Computed values

cadmium mercury selenide CdHgSe2 (R3m), -2% biaxial strain parallel to (0001); PBE+D3(BJ); calculated band gap: 0.0 eV
ε-InSe (P-6m2), +1.5% biaxial strain parallel to (0001); PBE+D3(BJ); strain normal to the (0001) plane: -1.175 %